Formula & Symmetry & System & Functional & Remark & Result \\
\hline
α-FeSi$_{2}$ & - & chromium incorporated on the iron sublattice, 1/8 substitution & DFT-PBEsol & - & density of states within about 0.4 eV of the Fermi level 0.359 states/eV per atom \\
BaIrNiAs$_{2}$ & I-4m2 & neutral native nickel interstitial, 25-atom simulation cell, with respect to the elemental phases & DFT (LDA) & doubtful: it includes the strain energy of another functional's geometry & formation energy 0.54 eV \\
Bi$_{2}$Te$_{2}$O$_{7}$ & C2/m & - & DFT (r2SCAN) & - & calculated band gap 2.93 eV \\
In$_{3}$Ga$_{4}$As$_{2}$Sb$_{5}$ & P1 & neutral antimony vacancy defect (site 4 of 5), 28-atom simulation cell, with respect to the elemental phases & DFT (r2SCAN) & - & formation energy 2.73 eV \\
chalcopyrite CuAlSe$_{2}$ & - & - & TASK & - & hole mass (harmonic mean over directions) 0.747 m_e \\
B$_2$CuIr$_5$Mg$_2$ & P4/mbm, #127 & Pt atom occupying an Ir lattice site (4-fold site), 1-in-20 replacement & optPBE-vdW & doubtful & density of states within about 0.4 eV of the Fermi level 0.481 states/eV per atom \\
ordered CdSe$_{0.6}$Te$_{0.4}$ & R3m & (010)-oriented surface, 8.8 Å thick film & hybrid DFT (HSE06) & - & electron affinity 3.91 eV \\
Ca8Rh & Fm-3m & (111) surface, 19.1 Å film & r2SCAN+SOC & doubtful & density of states within about 0.2 eV of the Fermi level 0.851 states/eV per atom \\
PtPdTe$_{2}$Se$_{2}$ & Pc & neutral tellurium antisite on the selenium site (next to 1 Pd, 2 Pt and 1 Te), 24 atoms per supercell & HSEsol & - & calculated gap between filled and empty levels 0.000 eV \\
MgHg$_{2}$MnTe$_{4}$ & P-4m2 & - & DFT-PBEsol & - & net magnetic moment 0.62 μB per atom \\
LaNi$_{2}$PN & Cmcm & - & DFT (r2SCAN) & - & volume 13.7 Å³ per atom \\
Sr3SbO6 & R-3 & - & AM05 & - & density of states within about 0.4 eV of the Fermi level 0.854 states/eV per atom \\
Zr$_{3}$Rh$_{2}$AuAl$_{3}$ & P-62m & neutral nitrogen at an interstitial site, 27-atom simulation cell, with respect to the elemental phases & hybrid DFT (HSE06) & doubtful: it includes the strain energy of another functional's geometry & formation energy -0.83 eV \\
Au5Ag6Sn & Immm & (001) surface, 6.1 Å film & DFT (r2SCAN) & doubtful & density of states within about 0.2 eV of the Fermi level 0.324 states/eV per atom \\
ordered Zr$_{0.2}$Ti$_{0.8}$Fe & P4/mmm & (110)-oriented surface, 6.3 Å thick film & MACE-MPA-0 (machine-learned potential) & - & surface energy 2.22 J/m² \\
Cd$_{4}$ZnSTe$_{4}$ & Imm2 & - & PET-MAD-S 1.6 (machine-learned potential) & - & volume 31.7 Å³ per atom \\
WMoRu$_{4}$Ir$_{2}$ & Amm2 & neutral iridium vacancy defect, 32-atom simulation cell, with respect to the elemental phases & vdW-DF-cx & doubtful: it includes the strain energy of another functional's geometry & formation energy 3.96 eV \\
Mg2AgGa8 & P4/mmm & neutral Ga vacancy (site 2 of 3), 33-atom cell & MS-PBEl & - & density of states within about 0.4 eV of the Fermi level 0.361 states/eV per atom \\
TaTi2O6 & P42/mnm & (001) surface, 8.9 Å film & r2SCAN+D3(BJ)-ATM & - & net magnetic moment 0.11 μB per atom \\
CdZn2S3 & Imm2 & (100) surface, 5.8 Å film & r2SCAN+D4 & - & surface energy 0.64 J/m² \\
NiSi & - & (001)-oriented slab, ≈8 Å thick, Ni → Ti substitution at the outermost Ni sites & vdW-DF-cx & - & work function 4.42 eV \\
K$_{2}$IrF$_{6}$ & P-3m1 & neutral native fluorine interstitial, 27 atoms per supercell & GW (G0W0@r2SCAN) & doubtful & calculated widest gap near the Fermi level 3.659 eV \\
VAgAl$_{2}$ & P4/mmm & - & HSE12s & - & density of states within about 0.2 eV of the Fermi level 0.231 states/eV per atom; mean Fermi velocity 4.173 10⁵ m/s \\
NbWS3Te & Pm & neutral S vacancy (site 3 of 3), 36-atom cell & r2SCAN+D3(BJ) & - & mean outward shift of the defect site's first shell of neighbours -0.037 Å; largest shift of a host atom 0.109 Å \\
TlNO2 & P3121 & - & DFT-PBEsol & - & mean electron effective mass 0.99 electron masses \\
CoPd$_{5}$As & P4/mmm & neutral palladium antisite on the arsenic site, 28-atom simulation cell, with respect to the elemental phases & SevenNet-0 (machine-learned potential) & - & formation energy 1.87 eV \\
La$_{3}$Pd$_{2}$Au$_{3}$ & Cmcm & (110)-oriented surface, 7.7 Å thick film & DFT-PBEsol & - & density of states within about 0.2 eV of the Fermi level 0.660 states/eV per atom \\
GeBiGaTe$_{4}$ & C2/m & 2D form, layer number N = 1 & r2SCAN+rVV10 & doubtful: the cells may differ in a second way, such as a distortion that only some of them made, so their differences needn't come from the stated change & cleavage energy 0.31 J/m² \\
RhSn2 & I4/mcm & Ag substituting for Rh, 1 in 8 & r2SCAN+SOC & doubtful & substitution energy 1.62 eV \\
AcFePb$_{2}$O$_{6}$ & R3 & bismuth incorporated on the lead sublattice (site 2 of 2), 1/6 substitution & HISS & doubtful: the moment doesn't fit the electron count, so bands are partly filled on this k-mesh & calculated widest gap near the Fermi level 1.659 eV; calculated gap between filled and empty levels 0.000 eV; net spin moment of the cell 14.5 μB; largest spin moment on one atom 4.234 μB \\
Fe$_{5}$CoGe$_{6}$ & P2/m & - & PBEsol+DMFT & - & largest lasting moment of a d shell in the paramagnet 1.284 μB; largest instantaneous moment of a d shell 2.043 μB \\
NbRu2NiAl2 & Amm2 & (010) surface, 8.4 Å film & DFT (r2SCAN) & - & surface energy 2.15 J/m² \\